Simulation summary

We ran PBE+D3(BJ) on Hg3Bi2S2Cl8 in #12 and found that its formation enthalpy is -0.9 eV atom⁻¹.
When Tm2Os2FeSi10 in P4/mbm is calculated with DFT-PBE, the formation enthalpy is -0.2 eV atom⁻¹.
We ran MACE-MPA-0+D3(BJ) (machine-learned potential) on Sc2SeTe2 in #160 and found that its formation enthalpy is -1.3 eV atom⁻¹.
We ran DFT-PBE on Sc2PN in #123 and found that its formation enthalpy is -1.3 eV atom⁻¹.